[r2SCAN meta-GGA] Sn-doped (20-21)[1-210] symmetric tilt GB in hcp Ru, solute on the most highly compressed Ru site, 0.72 nm² of boundary per solute atom (remark: this method missed its lab check): solute segregation energy, referenced to a substitutional site in bulk Ru (negative values favour segregation) = 0.03 eV
[r2SCAN meta-GGA] Ru(0001)/bcc Ta(110) CSL heterointerface containing Mg, Γ = 1/0.76 atoms/nm², 6:5 interface supercell, twisted by 19.5°, Ta lattice strained 0.2% and -1.8% (remark: not checked against measurements; an idealized interface, with no sites tried inside the Ta): solute segregation energy to the lowest-energy site from a substitutional site in bulk Ru (negative if bound) = -0.36 eV